Simulation summary

Crystal, Symmetry, System, Functional, Remark, Result
clean Mo(110) surface, -, "C atom (bonded to 2 H, N and C) of intact adsorbed HNEtMe, at a coverage of 0.89/nm²", RPBE ΔSCF on r2SCAN+rVV10 geometries, not checked against measurements, "core-level C 1s binding-energy shift (relative to C bonded to 2 H, N and C in gaseous HNEtMe, after adding the adsorbate-free surface's work function) -0.81 eV"
ordered In0.5Al0.5P, P-4m2, Sc incorporated on the In sublattice, DD-RSH-CAM, -, "distance from the Sc atom to its nearest neighbour, P (charge 0) 2.52 Å; displacement of the Sc atom from the lattice site (charge 0) 0.01 Å"
a Ge vacancy near the interface of SiO2 on Ge(001), -, "3.4 Å into the Ge from interface 1, at a site bonded to 4 Ge", DFT (r2SCAN), one site in one model; a nearby site is lower; a lower state of another sort isn't counted; not converged with the cell's size; the same calculation in HSE06 missed its lab check, effective correlation energy U (charge +1) 0.34 eV; effective correlation energy U (charge 0) -0.10 eV; effective correlation energy U (charge -1) 0.36 eV
the gas-phase dissociation Pt(NH2)(acac)⁺ → Pt(NH2)⁺ + acac, -, acac: acetylacetonato, ωB97M-V//ωB97X-D3(BJ), not checked against measurements, dissociation energy at 0 K 4.22 eV
O vacancy near the monoclinic-ZrO2(001)/amorphous-SiO2 interface, -, "d = 3.5 Å from interface 2 into a-SiO2, local coordination 2 × Si", hybrid DFT (HSE06), one site in one model, "net spin moment (charge state 0) 0.00 μB; shortest distance across the vacancy, Si-Si (charge state 0) 2.31 Å"
"Si(100)-(2×1):OH,H (1 OH + 1 H per dimer, all OH on one side of the row)", -, "reaction O-H* + O-Ti(NMe2)3* → (O)2Ti(NMe2)2* + HNMe2 (later ligand exchange; following O-H* + Ti(NMe2)4 → O-Ti(NMe2)3* + HNMe2; the grafted Ti is bonded to one O of the surface), slab area 1.18 nm² per cell", RPBE//r2SCAN+rVV10, not checked against measurements; may be largely strain, "reaction energy (to the separated products) -0.65 eV; reaction energy (to the adsorbed products, before desorption) -0.18 eV; desorption energy of the gaseous product -0.47 eV"
"CO adsorbed on GaN(0001), with H on three in four of the top Ga atoms", -, "coverage 0.95 per nm², intact", ωB97M-V//r2SCAN+rVV10, not checked against measurements; the slab has an unscreened polarization field, adsorption energy (negative if bound) -0.76 eV
alpha-Al2O3, -, "Ga-F pair (Ga(Al)–F(O)), charge 0, spin 1/2, about C1 symmetry, nucleus: O with 3 Al at 1.81 to 1.93 Å and 1 Ga at 2.25 Å, 2.25 Å from the atom with the most spin", hybrid DFT (HSE06), this charge is never the stable one, isotropic ¹⁷O hyperfine coupling a -76.2 MHz; axial ¹⁷O hyperfine coupling b (A∥ = a + 2b) -9.32 MHz; quadrupole coupling eQVzz/h of ¹⁷O 2.47 MHz; field-gradient asymmetry η 0.71; net spin on the atom (in its Voronoi cell) 0.065 electrons; net s spin on the atom (in its PAW sphere) 0.008 electrons
InGaZnO4 in the amorphous state, -, "one Ne atom, at one cell's bottleneck, in a ring of 2 Ga, 2 In, 1 Zn and 5 O atoms, centred 1.46 Å from the nearest atom of the undisturbed glass, closest contact Ne to O 2.22 Å", r2SCAN+rVV10, "not checked against measurements; a learned potential made the glass; bonds of the glass change; the top is approximate, as no saddle converged", "barrier to permeation (highest point of the easiest path through the glass, relative to the free gas) 2.41 eV; barrier to diffusion (highest point of the easiest path through the glass, relative to the lowest site) 2.13 eV; zero-point correction to the barrier to permeation 0.04 eV"
reaction Rh(C2H4)2(Cp)* + O* → Rh(C2H4)2* + cyclo[CH(O)CHCHCHCH]* on Rh(111) precovered with 10.2 O per nm², -, cell cross-section 1.57 nm^2, harmonic transition-state theory on r2SCAN+rVV10//rev-vdW-DF2, "the same calculation in rev-vdW-DF2 missed its lab check on clean surfaces' barriers; includes a transfer of charge that depends on the cell, and is probably overstated; the energy of spin polarization is rev-vdW-DF2's; only an estimate, as no saddle converged; the slab's lower magnetic state isn't used; may be too fast, as any rise to the separated fragments isn't counted", "log10 of the forward rate constant in s⁻¹ (200 °C, per site at unit coverages) -1.9; log10 of the forward rate constant in s⁻¹ (300 °C, per site at unit coverages) 0.9; log10 of the forward rate constant in s⁻¹ (400 °C, per site at unit coverages) 2.8"
rutile GeO2, P42/mnm, "N on O's site, net spin 1 μB at charge +4 and 0 μB at charge +3, in a metastable form at charge +3", HISS + one-dimensional multiphonon theory with HSE06 coupling, "it has rearranged away from the named sites; the same atoms are lower as another defect; one charge is never the lowest (negative U); the repulsion is overstated; such values missed their lab check badly, and real capture can be far faster", direct multiphonon capture cross-section at 300 K (hole capture at charge +3) 3.7e-22 cm²
single Mo adatom on a 1-ML pseudomorphic Ru overlayer on W(110), -, -, DFT (PBEsol), the same calculation in r2SCAN+rVV10 missed its lab check on metal adatoms; the clean slab's structure differs between functionals; the added element's arrangement is assumed, adsorption energy from the free atom (negative if bound) -6.126 eV
a-In–Ga–Zn–O with cation ratio In:Ga:Zn = 3:1:1, -, "O atom (bonded to 3 In and 1 Ga at 2.00 to 2.29 Å), sample 5, generated by quenching, no defect introduced", HSE06 on r2SCAN geometries, such values missed their lab check; a learned potential made the glass, quadrupole coupling C_Q of ¹⁷O 1.90 MHz
the reaction SiCl4* → SiCl3* + Cl* on Si-terminated TaSi2(10-12) precovered with 7.9 Cl per nm², -, 1.53 nm² cell, harmonic transition-state theory on optB88-vdW//rev-vdW-DF2, "the same calculation in rev-vdW-DF2 missed its lab check on clean surfaces' barriers; the layer has a lower arrangement that the search missed; the barrier may be too high, as the path starts above the reactants' lowest state; the surface itself rearranges; counts from the reactant's rearranged layer; the top may be too high, as its layer is in a higher form than the reactant's; may include a further rebuilding of the surface; DFT didn't follow the whole path; may be too fast, as any rise to the separated fragments isn't counted", "log10 of the reaction probability per collision from the gas (300 °C, if the layer doesn't block it) -19.0"
gaseous SeCl(OtBu), -, name: (tert-butoxo)chloroselenium, G0W0@ωB97X-D3(BJ)//ωB97X-D3(BJ), -, "binding energy of occupied level 7 (counted from the highest, with levels of like energy grouped) 13.2 eV; binding energy of occupied level 8 (counted from the highest, with levels of like energy grouped) 13.5 eV; binding energy of occupied level 9 (counted from the highest, with levels of like energy grouped) 13.9 eV; binding energy of occupied level 10 (counted from the highest, with levels of like energy grouped) 14.6 eV; binding energy of occupied level 11 (counted from the highest, with levels of like energy grouped) 15.9 eV; binding energy of occupied level 12 (counted from the highest, with levels of like energy grouped) 16.4 eV"
reaction HfCp(NH)* → Hf(NH)* + (Cp)* on Hf/N-terminated HfN(100), -, -, harmonic transition-state theory on optB88-vdW//rev-vdW-DF2, the same calculation in rev-vdW-DF2 missed its lab check on barriers, "log10 of the forward rate constant in s⁻¹ (200 °C) -2.5; log10 of the forward rate constant in s⁻¹ (300 °C) 0.2; log10 of the forward rate constant in s⁻¹ (400 °C) 2.1; log10 of the backward rate constant in s⁻¹ (300 °C, per site at unit coverages) 7.2"
ferroelectric orthorhombic HfO2, -, "Ti-Sr pair (Ti(Hf)–Sr(Hf)), ground-state configuration in each charge state", DFT (r2SCAN), not checked against measurements, "relaxation volume (charge -2, Fermi level at the valence band top) 11.5 Å³; relaxation volume (charge -2, Fermi level at the conduction band bottom) 7.9 Å³; slope of the formation energy with tensile biaxial strain in the (001) plane (charge -2, Fermi level at the valence band top) -200 meV/%; slope of the formation energy with tensile strain under uniaxial stress along [100] (charge -2, Fermi level at the valence band top) -34 meV/%"
"Ti:HfO2 in the antipolar Pbca phase, 12.5 cation% Ti", -, "epitaxial constraint: polar phase (001), biaxial strain 0%, orientation of lowest energy for this phase, 1 SQS, Hf28Ti4O64", r2SCAN+rVV10, -, effective coordination number of Ti 6.5; mean bond length of Ti 2.046 Å; effective coordination number of Hf 6.9; mean bond length of Hf 2.133 Å; effective coordination number of O 3.4; mean bond length of O 2.118 Å
"aqueous cleavage of the In-O bond of In(OH)2(H2O)-OGa(OH)2(H2O) (a cluster model of an oxide of In, Ga, Zn or Sn, such as IGZO or ITO) by H2O2 (keeping its O-O bond)", -, "3 additional explicit water molecules, 1 M etchant, pathway in which the metal first binds the incoming group", ωB97M-V/SMD//B3LYP-D4, "this method missed its lab check; includes the metal's uptake of water; the metal may hold too few waters; forms with a further bridge, which can be much lower, were left out", "Gibbs energy of the reactant complex relative to the separated reactants (25 °C) -46.0 kJ/mol; Gibbs energy of the third transition state relative to the separated reactants (In-O breaks, 25 °C) -6.7 kJ/mol"
Sr/Zr co-doped CaTiO3 perovskite (6 Sr replacing Ca and 6 Zr replacing Ti per 8 f.u.), -, "one SQS supercell relaxed to zero stress, P1 symmetry, pseudocubic a ≤ b ≤ c", DFT (PBEsol), not checked against measurements, lattice constant a 4.006 Å; lattice constant b 4.016 Å; lattice constant c 4.054 Å; volume per formula unit 65.24 Å³
GeS2 in the amorphous state, -, "reaction S-S + HBr → S-Br + H-S of one molecule with one S-S bond, at one 2.06 Å bond picked as typical, with the attacked S bonded to 2 S, and the leaving S to 1 S and 1 Ge at an angle of 96° to the bond, with the molecule beside it, before it reacts", r2SCAN+rVV10, a learned potential made the glass, Bader charge of the attacked S 0.03 e; Bader charge of the leaving S -0.37 e; Bader charge of the molecule's Br -0.14 e; Bader charge of the transferred H 0.16 e
"In-doped Zn2SnO4 (P4122), 6.25% In_Zn, 1.5×10²¹ cm⁻³", -, "neutral dopant in a periodic supercell, site coordinated by 6 O, undoped r2SCAN lattice parameters, site symmetry 2, without SOC", DFT (r2SCAN), "the same calculation in HSE06 missed its lab check; another form is close in energy, and other methods may prefer it", Fermi level above the valence band edge 3.333 eV; rise of the absorption edge 1.321 eV; optical effective mass of the electrons 0.470 m_e; unscreened plasma energy 2.13 eV
bare Ni(111) surface, -, "ordered monolayer of the carboxylic acid C13H10O2 (R-COOH → RCOO* + ½ H2, R = biphenyl-4-yl), 2-molecule cell, 3.85 molecules/nm²", optB88-vdW on rev-vdW-DF2 geometries, not checked against measurements, "reaction energy per molecule (from the uncoated surface and the gas, negative if favourable) -1.89 eV"
TiSi2O6 in the amorphous state, -, "one CO2 molecule, at one cell's bottleneck, in a ring of 3 Ti, 5 Si and 8 O atoms, centred 2.22 Å from the nearest atom of the undisturbed glass, closest contact O to O 2.50 Å", r2SCAN+rVV10, "not checked against measurements; a learned potential made the glass; bonds of the glass change; for the intact gas, which may also react with the glass; counted from a lower form of the glass", "barrier to permeation (highest point of the easiest path through the glass, relative to the free gas) 1.10 eV; barrier to diffusion (highest point of the easiest path through the glass, relative to the lowest site) 1.48 eV; zero-point correction to the barrier to permeation 0.05 eV"
Ti(HCl)(NH2)CpCl2 adsorbed on N/Ti-terminated TiN(100), -, -, rev-vdW-DF2, "this method missed its lab check; some starts fell apart, so it may be short-lived", "formation energy (against Ti(s), CH4(g), HCl(g), NH3(g) and H2(g)) -0.60 eV"
bare Pt(111) surface, -, "ordered monolayer of the phosphonic acid C10H6F17O3P (R-PO(OH)2 → RPO3H* + ½ H2, R = 1H,1H,2H,2H-perfluorodecyl), 1-molecule cell, 2.5 molecules/nm²", BEEF-vdW on rev-vdW-DF2 geometries, this kind of calculation missed its lab check; such changes were mostly too negative, change in work function on coating 0.02 eV
reaction MoH2Cp2* → MoH2(cyclo[CCHCHCHCH])(Cp)* + H* on Si-terminated tetragonal MoSi2(112) precovered with 19.4 Mo per nm², -, cell cross-section 1.65 nm^2, r2SCAN+rVV10//rev-vdW-DF2, the same calculation in rev-vdW-DF2 missed its lab check on clean surfaces' barriers, energy of the transition state relative to the gas-phase reactant -4.47 eV
hexagonal La2O3, P-3m1, "Hf on La's site next to Zr on La's site, in its lowest form at each charge", DFT (r2SCAN), not checked against measurements, "relaxation volume (charge -1, Fermi level at the valence band top) -9.3 Å³; relaxation volume (charge -1, Fermi level at the conduction band bottom) -9.6 Å³"
(110) ZnF2, -, "ligand transfer F* + GeCl4 → Cl* + GeFCl3, which hands Cl to a top Zn atom (originally bonded to 5 F), 1.65 nm^2 surface supercell", transition-state theory on RPBE//r2SCAN+rVV10, r2SCAN+rVV10 missed its lab check on barriers, "log10 of the rate of crossing the barrier in s⁻¹ (from the gas at 1 Torr, per free site, 150 °C) -11.0; log10 of the rate of crossing the barrier in s⁻¹ (from the gas at 1 Torr, per free site, 250 °C) -8.8; log10 of the rate of crossing the barrier in s⁻¹ (from the gas at 1 Torr, per free site, 350 °C) -7.2"
"aqueous conversion of [Mn(C2O4)2(H2O)2]²⁻ (distorted octahedral, sextet, ligand bound by 4 carboxyl O) to [Mn(C2O4)2(H2O)]²⁻ (trigonal bipyramidal, sextet, ligand bound by 4 carboxyl O)", -, "balanced by liquid water; ligand, in any protonation state: oxalate", ωB97M-V/SMD//B3LYP-D4 with no outer waters, not checked against measurements, standard Gibbs energy change at 25 °C 3.0 kJ/mol
gas-phase TS for protolytic formation of InCl3 from In(CH3)Cl2 and HCl with release of CH4, -, S = 0 pathway, ωB97X-D3(BJ), -, H-C distance (forming bond) 1.53 Å; H-C Mayer bond order (forming bond) 0.31
Pd at the coincidence-site interface joining Cu(001) to TiN(001), -, "1 solute per 0.83 nm², 13:9 surface unit cell match, twist angle 33.7°, TiN strain 1.5% and 1.5%", RPBE, "not checked against measurements; an idealized interface, with no sites tried inside the TiN", segregation energy from a substitutional site in bulk Cu (negative if bound) (most stable site) -0.32 eV